Relaxed structures from a DFT study of these cases:
- the etch step (*Si)2(*SiF)SiF + Cl(g) → (*Si)2SiClF + *SiF• (Cl• breaking the Si-Si dimer bond) on Si(100)-(2×1), with one F on each dimer atom
- the etch step Cl(g) → Cl (on the site's own Si), with the surface's Si-Si parted (the first reaction of Cl• near the Si-Si dimer bond of (*Si)2(*SiF)SiF) on Si(100)-(2×1), with one F on each dimer atom

They can include metastable forms and reference structures, such as a clean host or a free molecule. Learned potentials proposed many of the starting structures, and made any amorphous part.

A slab (ClF8H16Si56), relaxed in r2SCAN+rVV10 with the first 32 atoms held:
81
Lattice="10.8715 0 0 0 10.8715 0 0 0 25" pbc="T T F"
H 0.806 0.806 6.004
H 6.24 0.804 6
H 1.912 1.912 6.004
H 7.35 1.914 6
H 3.523 3.523 6.004
H 8.957 3.522 6
H 4.63 4.63 6.004
H 10.068 4.632 6
H 0.804 6.24 6
H 6.241 6.241 6.004
H 1.914 7.35 6
H 7.348 7.348 6.004
H 3.522 8.957 6
H 8.959 8.959 6.004
H 4.632 10.068 6
H 10.066 10.066 6.004
Si 0 0 6.927
Si 5.436 0 6.927
Si 2.718 2.718 6.927
Si 8.154 2.718 6.927
Si 0 5.436 6.927
Si 5.436 5.436 6.927
Si 2.718 8.154 6.927
Si 8.154 8.154 6.927
Si 4.077 1.359 8.286
Si 9.513 1.359 8.286
Si 1.359 4.077 8.286
Si 6.795 4.077 8.286
Si 4.077 6.795 8.286
Si 9.513 6.795 8.286
Si 1.359 9.513 8.286
Si 6.795 9.513 8.286
Si 8.128 0.02 9.644
Si 5.446 2.698 9.641
Si 10.859 2.737 9.648
Si 8.189 5.41 9.645
Si 2.696 5.455 9.647
Si 0.019 8.127 9.64
Si 5.415 8.174 9.643
Si 2.732 10.865 9.645
Si 4.065 4.068 10.933
Si 6.802 6.792 10.913
Si 9.507 9.502 10.918
Si 1.368 1.376 10.953
Si 6.777 1.357 11.066
Si 9.539 4.082 11.085
Si 1.358 6.796 11.074
Si 4.075 9.521 11.062
Si 5.429 5.436 12.232
Si 10.869 10.857 12.235
Si 2.719 2.738 12.311
Si 8.148 8.147 12.254
Si 8.144 2.723 12.44
Si 5.414 0.002 12.477
Si 0.028 5.441 12.51
Si 2.716 8.157 12.46
Si 9.533 1.272 13.669
Si 6.746 4.156 13.697
Si 4.139 6.729 13.662
Si 9.453 6.859 13.738
Si 6.824 9.434 13.719
Si 1.299 9.576 13.725
Si 4.011 1.419 13.775
Si 1.443 4.032 13.822
Si 0.418 2.184 14.93
Si 7.642 5.946 14.934
Si 5.896 7.618 14.931
Si 10.362 8.669 14.935
Si 8.635 10.359 14.924
Si 2.177 0.508 14.968
Si 5.054 3.171 14.985
Si 3.122 4.511 15.479
F 3.111 5.919 16.249
F 10.679 2.537 16.366
F 5.69 2.636 16.354
F 8.024 5.534 16.433
F 5.515 8.046 16.422
F 10.751 8.281 16.438
F 8.25 10.777 16.418
F 2.546 0.043 16.453
Cl 2.606 3.282 17.096

A slab (ClF8H16Si56, net moment 1 μB), relaxed in r2SCAN+rVV10 with the first 32 atoms held:
81
Lattice="10.8715 0 0 0 10.8715 0 0 0 25" pbc="T T F"
H 0.806 0.806 6.004
H 6.24 0.804 6
H 1.912 1.912 6.004
H 7.35 1.914 6
H 3.523 3.523 6.004
H 8.957 3.522 6
H 4.63 4.63 6.004
H 10.068 4.632 6
H 0.804 6.24 6
H 6.241 6.241 6.004
H 1.914 7.35 6
H 7.348 7.348 6.004
H 3.522 8.957 6
H 8.959 8.959 6.004
H 4.632 10.068 6
H 10.066 10.066 6.004
Si 0 0 6.927
Si 5.436 0 6.927
Si 2.718 2.718 6.927
Si 8.154 2.718 6.927
Si 0 5.436 6.927
Si 5.436 5.436 6.927
Si 2.718 8.154 6.927
Si 8.154 8.154 6.927
Si 4.077 1.359 8.286
Si 9.513 1.359 8.286
Si 1.359 4.077 8.286
Si 6.795 4.077 8.286
Si 4.077 6.795 8.286
Si 9.513 6.795 8.286
Si 1.359 9.513 8.286
Si 6.795 9.513 8.286
Si 8.129 0.02 9.643
Si 5.446 2.697 9.64
Si 10.857 2.738 9.649
Si 8.192 5.41 9.646
Si 2.695 5.453 9.644
Si 0.018 8.125 9.64
Si 5.417 8.172 9.641
Si 2.731 10.869 9.64
Si 4.057 4.061 10.933
Si 6.801 6.787 10.917
Si 9.504 9.498 10.917
Si 1.364 1.373 10.951
Si 4.077 9.529 11.048
Si 6.781 1.361 11.066
Si 9.541 4.082 11.092
Si 1.355 6.788 11.074
Si 5.428 5.421 12.227
Si 10.864 10.855 12.232
Si 2.714 2.729 12.313
Si 8.148 8.145 12.258
Si 8.142 2.726 12.442
Si 2.702 8.184 12.427
Si 0.035 5.437 12.521
Si 5.423 10.87 12.466
Si 4.194 6.822 13.596
Si 9.535 1.273 13.669
Si 6.735 4.151 13.707
Si 9.451 6.854 13.741
Si 6.841 9.45 13.724
Si 1.289 9.572 13.721
Si 4.01 1.397 13.762
Si 1.439 4.009 13.839
Si 0.415 2.172 14.923
Si 7.635 5.947 14.933
Si 5.919 7.651 14.93
Si 10.358 8.665 14.932
Si 8.643 10.37 14.92
Si 2.176 0.495 14.957
Si 5.052 3.131 14.982
Si 3.098 4.414 15.522
F 3.193 5.897 16.122
F 5.689 2.589 16.35
F 2.549 0.046 16.447
F 10.693 2.513 16.371
F 8.009 5.54 16.436
F 5.501 8.045 16.422
F 10.751 8.282 16.437
F 8.261 10.782 16.418
Cl 2.586 3.317 17.197

A slab (ClF8H16Si56), relaxed in r2SCAN+rVV10 with the first 32 atoms held:
81
Lattice="10.8715 0 0 0 10.8715 0 0 0 25" pbc="T T F"
H 0.806 0.806 6.004
H 6.24 0.804 6
H 1.912 1.912 6.004
H 7.35 1.914 6
H 3.523 3.523 6.004
H 8.957 3.522 6
H 4.63 4.63 6.004
H 10.068 4.632 6
H 0.804 6.24 6
H 6.241 6.241 6.004
H 1.914 7.35 6
H 7.348 7.348 6.004
H 3.522 8.957 6
H 8.959 8.959 6.004
H 4.632 10.068 6
H 10.066 10.066 6.004
Si 0 0 6.927
Si 5.436 0 6.927
Si 2.718 2.718 6.927
Si 8.154 2.718 6.927
Si 0 5.436 6.927
Si 5.436 5.436 6.927
Si 2.718 8.154 6.927
Si 8.154 8.154 6.927
Si 4.077 1.359 8.286
Si 9.513 1.359 8.286
Si 1.359 4.077 8.286
Si 6.795 4.077 8.286
Si 4.077 6.795 8.286
Si 9.513 6.795 8.286
Si 1.359 9.513 8.286
Si 6.795 9.513 8.286
Si 8.132 0.021 9.644
Si 5.444 2.704 9.647
Si 10.852 2.74 9.646
Si 2.699 5.448 9.648
Si 8.18 5.417 9.64
Si 0.026 8.118 9.644
Si 5.416 8.179 9.645
Si 2.738 10.861 9.64
Si 1.368 1.37 10.932
Si 6.804 6.799 10.918
Si 9.514 9.504 10.913
Si 4.061 4.068 10.953
Si 6.787 1.361 11.065
Si 9.511 4.078 11.074
Si 1.355 6.769 11.084
Si 4.078 9.53 11.066
Si 0.001 0.004 12.23
Si 5.451 5.437 12.237
Si 2.697 2.717 12.31
Si 8.159 8.159 12.254
Si 2.714 8.162 12.439
Si 5.431 0.021 12.479
Si 8.151 2.72 12.464
Si 10.865 5.409 12.508
Si 9.581 1.294 13.663
Si 6.729 4.134 13.73
Si 4.163 6.774 13.67
Si 9.445 6.852 13.737
Si 6.873 9.482 13.717
Si 1.278 9.558 13.695
Si 4.011 1.423 13.777
Si 1.402 3.994 13.818
Si 3.25 5.017 14.929
Si 7.636 5.943 14.938
Si 5.948 7.672 14.925
Si 10.361 8.662 14.933
Si 8.692 10.408 14.932
Si 2.255 0.381 14.983
Si 4.923 3.257 14.97
Si 0.912 2.314 15.471
F 10.373 2.336 16.237
F 2.896 5.626 16.366
F 8.026 5.558 16.442
F 5.53 8.059 16.419
F 10.774 8.281 16.432
F 2.785 10.618 16.354
F 8.262 10.789 16.424
F 5.384 2.89 16.456
Cl 2.141 2.825 17.09

A slab (ClF8H16Si56, net moment 1 μB), relaxed in r2SCAN+rVV10 with the first 32 atoms held:
81
Lattice="10.8715 0 0 0 10.8715 0 0 0 25" pbc="T T F"
H 0.806 0.806 6.004
H 6.24 0.804 6
H 1.912 1.912 6.004
H 7.35 1.914 6
H 3.523 3.523 6.004
H 8.957 3.522 6
H 4.63 4.63 6.004
H 10.068 4.632 6
H 0.804 6.24 6
H 6.241 6.241 6.004
H 1.914 7.35 6
H 7.348 7.348 6.004
H 3.522 8.957 6
H 8.959 8.959 6.004
H 4.632 10.068 6
H 10.066 10.066 6.004
Si 0 0 6.927
Si 5.436 0 6.927
Si 2.718 2.718 6.927
Si 8.154 2.718 6.927
Si 0 5.436 6.927
Si 5.436 5.436 6.927
Si 2.718 8.154 6.927
Si 8.154 8.154 6.927
Si 4.077 1.359 8.286
Si 9.513 1.359 8.286
Si 1.359 4.077 8.286
Si 6.795 4.077 8.286
Si 4.077 6.795 8.286
Si 9.513 6.795 8.286
Si 1.359 9.513 8.286
Si 6.795 9.513 8.286
Si 8.135 0.018 9.641
Si 5.438 2.705 9.64
Si 10.854 2.741 9.644
Si 8.183 5.418 9.639
Si 2.697 5.45 9.649
Si 0.025 8.115 9.646
Si 5.416 8.179 9.643
Si 2.738 10.861 9.64
Si 1.375 1.379 10.933
Si 6.809 6.803 10.917
Si 9.52 9.506 10.917
Si 6.778 1.359 11.048
Si 4.063 4.072 10.951
Si 9.519 4.081 11.074
Si 1.353 6.766 11.092
Si 4.075 9.526 11.066
Si 0.015 0.007 12.227
Si 5.452 5.443 12.232
Si 2.707 2.722 12.312
Si 8.163 8.159 12.258
Si 8.124 2.734 12.427
Si 2.71 8.165 12.442
Si 5.438 0.012 12.466
Si -0.001 5.401 12.521
Si 9.483 1.24 13.595
Si 6.735 4.147 13.721
Si 4.162 6.773 13.669
Si 9.454 6.856 13.741
Si 6.858 9.466 13.724
Si 1.284 9.573 13.707
Si 4.038 1.426 13.762
Si 1.427 3.997 13.839
Si 3.264 5.02 14.923
Si 7.642 5.949 14.932
Si 5.937 7.664 14.92
Si 10.361 8.672 14.933
Si 8.656 10.387 14.931
Si 2.305 0.383 14.983
Si 4.941 3.26 14.957
Si 1.022 2.337 15.522
F 10.409 2.243 16.12
F 5.39 2.886 16.447
F 2.924 5.614 16.372
F 8.025 5.556 16.437
F 5.526 8.046 16.419
F 10.767 8.298 16.437
F 2.847 10.618 16.35
F 8.262 10.805 16.423
Cl 2.118 2.851 17.197

A slab (ClF8H16Si56, net moment 1 μB), relaxed in r2SCAN+rVV10 with the first 32 atoms held:
81
Lattice="10.8715 0 0 0 10.8715 0 0 0 25" pbc="T T F"
H 0.806 0.806 6.004
H 6.24 0.804 6
H 1.912 1.912 6.004
H 7.35 1.914 6
H 3.523 3.523 6.004
H 8.958 3.522 6
H 4.63 4.63 6.004
H 10.068 4.632 6
H 0.804 6.24 6
H 6.241 6.241 6.004
H 7.348 7.348 6.004
H 1.914 7.35 6
H 3.522 8.958 6
H 8.959 8.959 6.004
H 4.632 10.068 6
H 10.066 10.066 6.004
Si 0 0 6.927
Si 5.436 0 6.927
Si 2.718 2.718 6.927
Si 8.154 2.718 6.927
Si 0 5.436 6.927
Si 5.436 5.436 6.927
Si 2.718 8.154 6.927
Si 8.154 8.154 6.927
Si 4.077 1.359 8.286
Si 9.513 1.359 8.286
Si 1.359 4.077 8.286
Si 6.795 4.077 8.286
Si 4.077 6.795 8.286
Si 9.513 6.795 8.286
Si 1.359 9.513 8.286
Si 6.795 9.513 8.286
Si 8.135 0.019 9.645
Si 5.457 2.697 9.644
Si 10.862 2.736 9.638
Si 8.163 5.423 9.64
Si 2.696 5.458 9.646
Si 0.021 8.134 9.647
Si 5.418 8.164 9.638
Si 2.731 10.863 9.641
Si 1.369 1.374 10.95
Si 4.077 4.076 10.931
Si 6.78 6.786 10.95
Si 9.513 9.512 10.936
Si 9.518 4.084 11.038
Si 4.07 9.507 11.038
Si 6.795 1.359 11.072
Si 1.359 6.795 11.078
Si 0.008 0.002 12.262
Si 2.739 2.735 12.287
Si 5.419 5.414 12.286
Si 8.152 8.146 12.262
Si 8.182 2.727 12.432
Si 5.427 10.844 12.432
Si 10.855 5.429 12.453
Si 2.725 8.17 12.453
Si 9.57 1.312 13.717
Si 4.017 1.367 13.714
Si 1.392 4.01 13.732
Si 6.788 4.138 13.713
Si 4.144 6.762 13.732
Si 9.461 6.858 13.74
Si 6.842 9.456 13.717
Si 1.297 9.565 13.741
Si 2.207 0.495 14.946
Si 0.492 2.208 14.95
Si 5.167 2.988 14.911
Si 7.659 5.947 14.946
Si 10.343 8.683 14.943
Si 8.636 10.39 14.909
Si 2.629 5.525 15.033
Si 5.946 7.662 14.95
F 1.533 6.622 15.475
F 5.663 2.492 16.348
F 2.61 0.117 16.449
F 8.038 5.543 16.448
F 8.241 10.785 16.41
F 0.098 2.606 16.45
F 5.549 8.056 16.45
F 10.636 8.39 16.487
Cl 3.336 4.817 16.832

A slab (ClF8H16Si56), relaxed in r2SCAN+rVV10 with the first 32 atoms held:
81
Lattice="10.8715 0 0 0 10.8715 0 0 0 25" pbc="T T F"
H 0.806 0.806 6.004
H 6.24 0.804 6
H 1.912 1.912 6.004
H 7.35 1.914 6
H 3.523 3.523 6.004
H 8.957 3.522 6
H 4.63 4.63 6.004
H 10.068 4.632 6
H 0.804 6.24 6
H 6.241 6.241 6.004
H 1.914 7.35 6
H 7.348 7.348 6.004
H 3.522 8.957 6
H 8.959 8.959 6.004
H 4.632 10.068 6
H 10.066 10.066 6.004
Si 0 0 6.927
Si 5.436 0 6.927
Si 2.718 2.718 6.927
Si 8.154 2.718 6.927
Si 0 5.436 6.927
Si 5.436 5.436 6.927
Si 2.718 8.154 6.927
Si 8.154 8.154 6.927
Si 4.077 1.359 8.286
Si 9.513 1.359 8.286
Si 1.359 4.077 8.286
Si 6.795 4.077 8.286
Si 4.077 6.795 8.286
Si 9.513 6.795 8.286
Si 1.359 9.513 8.286
Si 6.795 9.513 8.286
Si 8.137 0.016 9.643
Si 5.457 2.696 9.638
Si 10.861 2.733 9.639
Si 8.165 5.421 9.637
Si 2.696 5.457 9.639
Si 0.016 8.138 9.643
Si 5.42 8.164 9.639
Si 2.732 10.861 9.637
Si 1.365 1.364 10.944
Si 4.078 4.076 10.919
Si 6.789 6.788 10.944
Si 9.513 9.513 10.941
Si 9.512 4.079 11.042
Si 4.074 9.513 11.042
Si 6.794 1.36 11.065
Si 1.358 6.795 11.066
Si 2.729 2.727 12.245
Si 5.427 5.424 12.245
Si 0.004 0.004 12.254
Si 8.15 8.149 12.254
Si 8.172 2.714 12.432
Si 10.851 5.445 12.436
Si 2.709 8.174 12.436
Si 5.439 10.853 12.432
Si 9.57 1.301 13.716
Si 3.978 1.354 13.688
Si 1.356 3.976 13.68
Si 6.8 4.176 13.689
Si 4.177 6.798 13.68
Si 9.455 6.86 13.726
Si 6.852 9.455 13.716
Si 1.293 9.569 13.726
Si 2.186 0.493 14.927
Si 0.49 2.192 14.925
Si 5.268 2.885 14.854
Si 2.853 5.3 14.852
Si 7.66 5.968 14.927
Si 5.96 7.663 14.925
Si 10.354 8.67 14.914
Si 8.649 10.375 14.903
F 4.075 4.079 15.464
F 5.768 2.385 16.27
F 2.622 0.104 16.421
F 0.1 2.634 16.417
F 8.049 5.532 16.421
F 5.519 8.053 16.417
F 10.721 8.303 16.433
F 8.254 10.771 16.406
Cl 2.153 6.001 16.621

A slab (ClF8H16Si56), relaxed in r2SCAN+rVV10 with the first 32 atoms held:
81
Lattice="10.8715 0 0 0 10.8715 0 0 0 25" pbc="T T F"
H 0.806 0.806 6.004
H 6.24 0.804 6
H 1.912 1.912 6.004
H 7.35 1.914 6
H 3.523 3.523 6.004
H 8.957 3.522 6
H 4.63 4.63 6.004
H 10.068 4.632 6
H 0.804 6.24 6
H 6.241 6.241 6.004
H 1.914 7.35 6
H 7.348 7.348 6.004
H 3.522 8.957 6
H 8.959 8.959 6.004
H 4.632 10.068 6
H 10.066 10.066 6.004
Si 0 0 6.927
Si 5.436 0 6.927
Si 2.718 2.718 6.927
Si 8.154 2.718 6.927
Si 0 5.436 6.927
Si 5.436 5.436 6.927
Si 2.718 8.154 6.927
Si 8.154 8.154 6.927
Si 4.077 1.359 8.286
Si 9.513 1.359 8.286
Si 1.359 4.077 8.286
Si 6.795 4.077 8.286
Si 4.077 6.795 8.286
Si 9.513 6.795 8.286
Si 1.359 9.513 8.286
Si 6.795 9.513 8.286
Si 8.139 0.015 9.643
Si 5.459 2.695 9.637
Si 10.865 2.73 9.638
Si 8.16 5.423 9.638
Si 2.695 5.459 9.637
Si 0.015 8.139 9.643
Si 5.423 8.16 9.638
Si 2.73 10.865 9.638
Si 4.077 4.077 10.915
Si 9.513 9.513 10.944
Si 1.368 1.368 10.955
Si 9.512 4.077 11.032
Si 6.786 6.786 10.955
Si 4.077 9.513 11.032
Si 6.796 1.357 11.063
Si 1.358 6.796 11.063
Si 0.004 0.004 12.258
Si 2.738 2.737 12.253
Si 5.416 5.416 12.253
Si 8.149 8.149 12.258
Si 8.18 2.711 12.425
Si 10.845 5.442 12.425
Si 2.711 8.18 12.425
Si 5.442 10.845 12.425
Si 3.977 1.345 13.679
Si 9.568 1.297 13.722
Si 1.345 3.977 13.679
Si 6.808 4.176 13.679
Si 4.177 6.809 13.679
Si 9.457 6.856 13.722
Si 6.856 9.456 13.722
Si 1.297 9.568 13.722
Si 5.401 2.752 14.845
Si 2.751 5.403 14.843
Si 2.188 0.49 14.926
Si 0.49 2.187 14.926
Si 7.664 5.965 14.926
Si 5.966 7.663 14.926
Si 10.366 8.659 14.911
Si 8.659 10.365 14.911
F 6.137 2.016 16.049
Cl 4.078 4.076 16.138
F 2.018 6.135 16.05
F 2.634 0.114 16.421
F 0.114 2.633 16.421
F 8.04 5.52 16.421
F 5.521 8.04 16.421
F 10.739 8.285 16.424
F 8.286 10.739 16.424
